First-principles data

- H at the (210)[001] Σ5 STGB of bcc Mo, with 1.13 solute atoms per square nanometre: PBEsol (remark: the same calculation in r2SCAN missed its lab check) minimum segregation energy over all sites, relative to the most stable bulk Mo site (negative if bound) -0.93 eV